crystal	space group	case	functional	calculated E$_g$ (direct) [eV]	experiment
RbCl	Pm-3m	-	GGA-PBE	5.239	RbCl (Fm-3m): band gap = 8.29 eV
InSc$_5$N$_6$	Cmmm	+0.75% (100) biaxial strain	GGA-PBE	0.524	-